{"compound": "Be(HCO3)2", "space_group": "C2221", "method": "r2SCAN+rVV10", "D_calc [g/cm3]": 2.07, "decomposition energy (negative if stable) [meV atom⁻¹]": 14, "cohesive energy of the solid [eV atom⁻¹]": 5.32}
{"compound": "Ba3AcAl8", "space_group": "Pmma", "method": "r2SCAN meta-GGA", "net magnetic moment μ [μ_B/atom]": 0.00}
{"compound": "cubic AsS3Sc3", "space_group": "Pm-3m, cubic", "method": "r2SCAN+rVV10", "incompressibility [GPa]": 93}
{"compound": "monoclinic LuO6ScSr3", "space_group": "C2, monoclinic", "method": "r2SCAN meta-GGA", "D_calc [g/cm3]": 5.60, "decomposition energy (negative if stable) [meV atom⁻¹]": 183, "cohesive energy of the solid [eV atom⁻¹]": 6.01}
{"compound": "HfNb31Ge15B", "space_group": "Cm", "method": "r2SCAN meta-GGA", "D_calc [g/cm3]": 8.47, "decomposition energy (negative if stable) [meV atom⁻¹]": 22, "cohesive energy of the solid [eV atom⁻¹]": 6.14, "density of states at the Fermi level [per eV per atom]": 0.36}
{"compound": "rhombohedral Al6Cd4O13", "space_group": "R-3, rhombohedral", "method": "r2SCAN meta-GGA", "modulus of rigidity [GPa]": 50, "Young's modulus [GPa]": 132}
{"compound": "cubic B6Co23", "space_group": "Fm-3m, cubic", "method": "r2SCAN meta-GGA", "maximum atomic magnetic moment μ_max [Bohr magnetons]": 2.23, "magnetization [T]": 1.44, "magnitude of the spin polarisation of the Fermi-level density of states [%]": 54, "min(E_non-FM) − E_FM [meV per magnetic atom]": 23}
{"compound": "monoclinic O21PbTa3Y8", "space_group": "C2, monoclinic", "method": "r2SCANh", "E_form [eV atom⁻¹]": -3.51}
{"compound": "PbGa7O9F7", "space_group": "P2", "method": "HSE06 hybrid DFT", "theoretical smallest direct gap [eV]": 3.30}
{"compound": "monoclinic Bi2O6W", "space_group": "C2/m, monoclinic", "method": "r2SCAN+rVV10", "D_calc [g/cm3]": 9.42, "decomposition energy (negative if stable) [meV atom⁻¹]": 21, "cohesive energy of the solid [eV atom⁻¹]": 5.25, "expt.": "Bi2O6W (Pca21): density 9.5 g/cm³"}
{"compound": "orthorhombic Co2Nb2NiSi3Ti", "space_group": "Pnma, orthorhombic", "method": "r2SCAN meta-GGA", "incompressibility [GPa]": 218}
{"compound": "Co2Si3Te3", "space_group": "R-3", "method": "r2SCAN+rVV10", "E_form [eV atom⁻¹]": -0.14}
{"compound": "Pt2GaSi", "space_group": "P21/m", "method": "r2SCAN meta-GGA", "D_calc [g/cm3]": 13.10, "decomposition energy (negative if stable) [meV atom⁻¹]": -27, "cohesive energy of the solid [eV atom⁻¹]": 5.46, "density of states at the Fermi level [per eV per atom]": 0.23}
{"compound": "tetragonal BeMn2Si3", "space_group": "I41md, tetragonal", "method": "r2SCAN meta-GGA", "modulus of rigidity [GPa]": 190, "Young's modulus [GPa]": 443}
{"compound": "BN", "space_group": "P63mc", "method": "r2SCAN+rVV10, without spin-orbit coupling, averaged at 300 K, over all directions", "avg. m_h* [mₑ]": 0.96}
{"compound": "Ba3Cr2O8", "space_group": "C2", "system": "(001) surface, on: anion", "method": "r2SCAN+U", "H adsorption energy at an anion site [eV]": -0.25}
{"compound": "monoclinic IrP2Ru", "space_group": "P21/m, monoclinic", "method": "r2SCAN meta-GGA", "incompressibility [GPa]": 205}
{"compound": "monoclinic FeGa3O6", "space_group": "P21/m, monoclinic", "method": "r2SCAN+U", "D_calc [g/cm3]": 5.60, "decomposition energy (negative if stable) [meV atom⁻¹]": 10}
{"compound": "rhombohedral Be2N2Zn", "space_group": "R-3m, rhombohedral", "method": "r2SCANh", "cell volume per atom [A^3/atom]": 8.8}
{"compound": "tetragonal NScTa", "space_group": "P4/nmm, tetragonal", "method": "r2SCAN meta-GGA", "incompressibility [GPa]": 203}
{"compound": "orthorhombic B3CSc2(010) surface", "space_group": "Cmcm, orthorhombic", "method": "the study of adsorption in HSE06 (starting from r2SCAN's structures)", "H adsorption energy (HSE06) [eV]": -1.23, "HSE06 adsorption energy of CO [eV]": -2.54, "ΔE_ads(H) − ΔE_ads(CO) (HSE06) [eV]": 1.31}
{"compound": "rhombohedral Al2MgS2Se2", "space_group": "R-3m, rhombohedral", "method": "HSE06+D3", "cell volume per atom [A^3/atom]": 21.1}
{"compound": "monoclinic CNb3Si3W2(111) surface", "space_group": "C2/m, monoclinic", "method": "r2SCAN+rVV10", "surface energy σ [J m⁻²]": 2.66}
{"compound": "trigonal Mg4O9Sb2", "space_group": "P-3c1, trigonal", "method": "HSE06 hybrid DFT", "theoretical energy band gap [eV]": 3.93}
{"compound": "tetragonal K3O4V", "space_group": "I-42m, tetragonal", "method": "r2SCAN meta-GGA", "D_calc [g/cm3]": 2.40, "cohesive energy of the solid [eV atom⁻¹]": 4.62}
{"compound": "cubic O4SiV2", "space_group": "Fd-3m, cubic", "method": "HSE06 hybrid DFT", "theoretical smallest direct gap [eV]": 3.08}
{"compound": "LiSbN2", "space_group": "I41/amd", "method": "r2SCAN+rVV10", "net magnetic moment μ [μ_B/atom]": 0.00}
{"compound": "alpha-SiZr(211) surface", "space_group": "Pnma, orthorhombic", "method": "r2SCAN meta-GGA", "surface energy σ [J m⁻²]": 1.81}
{"compound": "monoclinic BaO10V4", "space_group": "C2/m, monoclinic", "method": "r2SCAN meta-GGA", "net magnetic moment μ [μ_B/atom]": 0.00}
{"compound": "monoclinic O7Sn2Ta2", "space_group": "C2/c, monoclinic", "method": "r2SCAN+rVV10", "modulus of rigidity [GPa]": 58, "Young's modulus [GPa]": 147}
{"compound": "triclinic Ga19Nb4O40PZn", "space_group": "P1, triclinic", "method": "r2SCAN meta-GGA", "modulus of rigidity [GPa]": 78, "Young's modulus [GPa]": 203}
{"compound": "trigonal GeNa2O3", "space_group": "P31, trigonal", "method": "r2SCAN meta-GGA", "D_calc [g/cm3]": 3.32, "decomposition energy (negative if stable) [meV atom⁻¹]": 65, "cohesive energy of the solid [eV atom⁻¹]": 4.29, "expt.": "GeNa2O3 (orthorhombic, Cmc21): density 3.31 g/cm³"}